| Crystal | Space group | Case | Functional | Remark | Result |
|---|---|---|---|---|---|
| a-In-Zn-O (cation ratio In:Zn = 1:3) | - | O atom (of those within 4 Å) whose 1s level changes most at an O vacancy holding one H (charge -1; with two electrons trapped on metals) | LAK ΔSCF on r2SCAN geometries | not checked against measurements; a learned potential made the glass; without the cell's charged background, about 0.2 eV higher per unit of positive charge; most sites may ionize in a larger cell; some sites aren't minima in HSE06; some sites include a lasting rearrangement of the glass; most sites are probably less stable than at charge +1 | core-level O 1s binding-energy shift (relative to its element's mean in the defect-free film, mean over 27 sites) -0.54 eV; core-level O 1s binding-energy shift (relative to its element's mean in the defect-free film, lowest of 27 sites) -1.73 eV; core-level O 1s binding-energy shift (relative to its element's mean in the defect-free film, highest of 27 sites) 0.79 eV; core-level O 1s binding-energy shift (relative to its element's mean in the defect-free film, mean over the 3 sites where it's bonded to 2 In and 2 Zn) -0.40 eV; core-level O 1s binding-energy shift (relative to its element's mean in the defect-free film, mean over the 6 sites where it's bonded to 1 In and 2 Zn) -1.12 eV; core-level O 1s binding-energy shift (relative to its element's mean in the defect-free film, mean over the 3 sites where it's bonded to 1 In and 3 Zn) 0.02 eV |
| wurtzite GaN | P6<sub>3</sub>mc, hexagonal | lithium atom occupying a gallium lattice site, charge q = 0, 2S = 2, direction-averaged | PBEsol (partly with r2SCAN force constants) + T-matrix and Boltzmann transport | the same calculation in r2SCAN missed its lab check; leaves out scattering by the defect's spin or reorientation; the change in the bonds probably reaches beyond the atoms calculated; rough, as it's largely extrapolated to long waves; from a small supercell, whose images affect the defect strongly; sensitive to a small gap between the defect's levels | lattice thermal conductivity at 300 K (1e21 defects/cm³) 28.9 W/(m K) |
| HfZrO4 | Pc | C on O's site next to Ta on Hf's site, polar orthorhombic phase, Hf and Zr in alternate (001) planes, charge +3, on the O site with 2 Hf at 2.04 to 2.13 Å and 1 Zr at 2.17 Å | r²SCAN | - | Bader charge of O (one atom 3.0 Å from the defect's centre) -1.32 e; Bader charge of O (one atom 3.1 Å from the defect's centre) -1.31 e; Bader charge of O (mean over 3 atoms 3.2 Å from the defect's centre) -1.31 e; Bader charge of Zr (one atom 3.2 Å from the defect's centre) 2.69 e; Bader charge of O (one atom 3.4 Å from the defect's centre) -1.34 e; Bader charge of O (mean over 2 atoms 3.5 Å from the defect's centre) -1.33 e |
| Mo | Im-3m, cubic | (100) cleavage through a layer of substitutional Nb on Mo sites, 2.52 Nb atoms/nm² (1 per 4 primitive surface cells), charge-neutral supercell, cleaved between atomic layers 1.58 Å apart | RPBE on rescaled r2SCAN geometries | not checked against measurements; may be of another magnetic state | relaxed work of separation (both faces together) 5.93 J/m² |